Simulation summary

r²SCAN run on monoclinic Si₁₁C (Cm, #8) finished: density of states within about 0.4 eV of the Fermi energy = 0.056 states/eV per atom
PBEsol run on Ta2NbC3 (P-3m1), neutral Nb vacancy, 24-atom cell finished: density of states within about 0.4 eV of the Fermi energy = 0.283 states/eV per atom
AM05 run on SnPbGe2 (P-4m2), P substituting for Ge, 25% P finished: density of states within about 0.4 eV of the Fermi energy = 0.275 states/eV per atom
MS2 run on hexagonal ordered Ta₀.₇₅Nb₀.₂₅C (P6̄m2, #187), neutral Ta-on-Nb antisite defect (Ta_Nb), calculated in a cell of 32 atoms finished: density of states within about 0.4 eV of the Fermi energy = 0.384 states/eV per atom
r²SCAN run on hexagonal TiCs₂PCl (P6̄m2, #187) finished: density of states within about 0.4 eV of the Fermi energy = 0.536 states/eV per atom, electron spin polarization in an energy window around EF = 74.26 %, highest spin moment of any atom = 1.322 Bohr magnetons
optB86b-vdW run on trigonal GaIn₂Te₂Se (P3m1, #156), Pb atom occupying an In lattice site (Pb_In) (next to 6 Te), 12.5% Pb substitution finished: density of states within about 0.4 eV of the Fermi energy = 0.408 states/eV per atom
r²SCAN run on cubic Co₇Zr₄Si₆ (Im3̄m, #229), Hf atom occupying a Zr lattice site (Hf_Zr), substituted fraction x = 1/8 finished: density of states within about 0.4 eV of the Fermi energy = 0.509 states/eV per atom
PBEsol run on CuAl7 (P2/m), neutral Al vacancy (site 1 of 5), 32-atom cell finished: density of states within about 0.4 eV of the Fermi energy = 0.384 states/eV per atom